| Compound | Symmetry | Case | Functional | V/N [Å³ per atom] |
|---|---|---|---|---|
| Al4AsN3 | P-43m | - | GGA-PBE | 13 |
| tetragonal MgZn3O4 | I-42m | +3% biaxial strain in the (100) plane | PET-OMat-S+D3(BJ) (machine-learned potential) | 12 |
| tetragonal SrY2Si2 | P4mm | - | GGA-PBE | 37 |
| monoclinic zirconium(IV) sulfide | P2_1/c | - | PET-OMAD-S (machine-learned potential) | 20 |